{"compound": "ZnO (P63mc) with Hf on 6.25% of the Zn sites (2.6×10²¹ cm⁻³)", "system": "periodic array of neutral dopants, at the undoped r2SCAN lattice, site symmetry 3m, no spin-orbit coupling", "method": "LAK on r2SCAN geometries", "remark": "the same calculation in HSE06 missed its lab check; another form is close in energy, and other methods may prefer it", "absorption-edge blueshift of the pristine host in the rigid-band approximation (RBA) at equivalent electron doping [eV]": 2.721, "optical mass for the same number of electrons added to the frozen bands of the undoped host [m₀]": 0.697, "unscreened plasma energy of the undoped host in the rigid-band approximation at the same electron concentration [eV]": 3.24}